First-principles data

β-InSe was studied in HSE06+SOC, where its intrinsic electrical conductivity in the a direction divided by the relaxation time at 600 K equals 2.4e-05 ×10¹⁸ per Ω m s and its intrinsic electrical conductivity in the a direction divided by the relaxation time at 900 K equals 0.0020 ×10¹⁸ per Ω m s.

Within r2SCAN+SOC, TbAuGe in P63mc (remark: The undoped crystal's own electrons and holes change the coefficient by 10 μV/K or more up to 10²⁰ per cm³ at 300 K, up to 10²⁰ at 600 K and up to 10²⁰ at 900 K, and the second set's often at heavier doping and lower temperature too. Those values, of which some even have their sign reversed, hang on the overlap, and on giving electrons and holes the same relaxation time. r2SCAN can close a real gap. In the DFT code and without spin-orbit coupling, HSE06 gives these bands no gap) is found to have an undoped electrical conductivity over relaxation time at 300 K of 27 ×10¹⁸ per Ω m s, an undoped electrical conductivity over relaxation time at 600 K of 32 ×10¹⁸ per Ω m s and an undoped electrical conductivity over relaxation time at 900 K of 39 ×10¹⁸ per Ω m s.

ordered BaTe0.5Se1.5 in No. 71 was studied in HSE06+SOC, where its undoped electrical conductivity over relaxation time along the c axis at 300 K equals 0.66 ×10¹⁸ per Ω m s, its undoped electrical conductivity over relaxation time along the c axis at 600 K equals 0.67 ×10¹⁸ per Ω m s and its undoped electrical conductivity over relaxation time along the c axis at 900 K equals 0.68 ×10¹⁸ per Ω m s.

As4CdMgSn2 in No. 82 was studied in r2SCAN+SOC (remark: The undoped crystal's own electrons and holes change the coefficient by 10 μV/K or more up to 10¹⁸ per cm³ at 600 K and up to 10¹⁹ at 900 K, and the second set's often at heavier doping and lower temperature too. Those values, of which some even have their sign reversed, hang on the gap, and on giving electrons and holes the same relaxation time. r2SCAN usually makes a gap too narrow. HSE06 gives these bands a gap of 0.80 eV), where its undoped electrical conductivity over relaxation time at 300 K equals 6.5e-05 ×10¹⁸ per Ω m s, its undoped electrical conductivity over relaxation time at 600 K equals 0.025 ×10¹⁸ per Ω m s and its undoped electrical conductivity over relaxation time at 900 K equals 0.23 ×10¹⁸ per Ω m s.

Within HSE06+SOC, rhombohedral Sb2Se3 in No. 166 is found to have an intrinsic electrical conductivity in the a direction divided by the relaxation time at 300 K of 0.014 ×10¹⁸ per Ω m s, an intrinsic electrical conductivity in the a direction divided by the relaxation time at 600 K of 0.27 ×10¹⁸ per Ω m s, an intrinsic electrical conductivity in the a direction divided by the relaxation time at 900 K of 1.1 ×10¹⁸ per Ω m s, an undoped electrical conductivity over relaxation time along the c axis at 300 K of 0.0091 ×10¹⁸ per Ω m s, an undoped electrical conductivity over relaxation time along the c axis at 600 K of 0.14 ×10¹⁸ per Ω m s and an undoped electrical conductivity over relaxation time along the c axis at 900 K of 0.50 ×10¹⁸ per Ω m s.

Within HSE06+SOC, BaCdFP in No. 129 is found to have an undoped electrical conductivity over relaxation time at 900 K of 8.8e-05 ×10¹⁸ per Ω m s.

Al2GaTe3 in No. 12 was studied in HSE06+SOC, where its undoped electrical conductivity over relaxation time at 900 K equals 7.2e-05 ×10¹⁸ per Ω m s.

Within r2SCAN+SOC, K2CuVS4 in Fddd (remark: The undoped crystal's own electrons and holes change the coefficient by 10 μV/K or more up to 10¹⁸ per cm³ at 900 K, and the second set's often at heavier doping and lower temperature too. Those values hang on the gap, and on giving electrons and holes the same relaxation time. r2SCAN usually makes a gap too narrow. HSE06 gives these bands a gap of 2.29 eV) is found to have an intrinsic electrical conductivity in the a direction divided by the relaxation time at 900 K of 0.0045 ×10¹⁸ per Ω m s, a σ_bb/τ at zero doping and T = 900 K of 0.0013 ×10¹⁸ per Ω m s and an undoped electrical conductivity over relaxation time along the c axis at 900 K of 0.00021 ×10¹⁸ per Ω m s.

Ag6AsS6Sb in No. 146 was studied in HSE06+SOC, where its intrinsic electrical conductivity in the a direction divided by the relaxation time at 900 K equals 0.00011 ×10¹⁸ per Ω m s and its undoped electrical conductivity over relaxation time along the c axis at 900 K equals 7.6e-05 ×10¹⁸ per Ω m s.

Within r2SCAN+SOC, AgCuGaInTe4 in No. 82 (remark: The undoped crystal's own electrons and holes change the coefficient by 10 μV/K or more up to 10¹⁸ per cm³ at 600 K and up to 10¹⁹ at 900 K, and the second set's often at heavier doping and lower temperature too. Those values, of which some even have their sign reversed, hang on the gap, and on giving electrons and holes the same relaxation time. r2SCAN usually makes a gap too narrow. HSE06 gives these bands a gap of 0.90 eV) is found to have an intrinsic electrical conductivity in the a direction divided by the relaxation time at 300 K of 0.00021 ×10¹⁸ per Ω m s, an intrinsic electrical conductivity in the a direction divided by the relaxation time at 600 K of 0.039 ×10¹⁸ per Ω m s, an intrinsic electrical conductivity in the a direction divided by the relaxation time at 900 K of 0.27 ×10¹⁸ per Ω m s, an undoped electrical conductivity over relaxation time along the c axis at 300 K of 0.00022 ×10¹⁸ per Ω m s, an undoped electrical conductivity over relaxation time along the c axis at 600 K of 0.039 ×10¹⁸ per Ω m s and an undoped electrical conductivity over relaxation time along the c axis at 900 K of 0.26 ×10¹⁸ per Ω m s.

Within HSE06+SOC, S2SnSr in No. 8 is found to have an undoped electrical conductivity over relaxation time at 600 K of 0.0017 ×10¹⁸ per Ω m s and an undoped electrical conductivity over relaxation time at 900 K of 0.041 ×10¹⁸ per Ω m s.

Within r2SCAN+SOC, BaIn in No. 63 (remark: The undoped crystal's own electrons and holes change the coefficient by 10 μV/K or more up to 10²¹ per cm³ at 300 K, up to 10²¹ at 600 K and up to 10²¹ at 900 K, and the second set's often at heavier doping and lower temperature too. Those values, of which some even have their sign reversed, hang on the overlap, and on giving electrons and holes the same relaxation time. r2SCAN can close a real gap. HSE06 gives these bands no gap) is found to have an intrinsic electrical conductivity in the a direction divided by the relaxation time at 300 K of 69 ×10¹⁸ per Ω m s, an intrinsic electrical conductivity in the a direction divided by the relaxation time at 600 K of 71 ×10¹⁸ per Ω m s, an intrinsic electrical conductivity in the a direction divided by the relaxation time at 900 K of 76 ×10¹⁸ per Ω m s, a σ_bb/τ at zero doping and T = 300 K of 77 ×10¹⁸ per Ω m s, a σ_bb/τ at zero doping and T = 600 K of 77 ×10¹⁸ per Ω m s and a σ_bb/τ at zero doping and T = 900 K of 77 ×10¹⁸ per Ω m s.